Simulation summary

Q: What does DFT (r2SCAN) give for monoclinic RbThF5 (C2/c, monoclinic)?
A: The ²²⁹Th quadrupolar coupling CQ is 1695.7 MHz.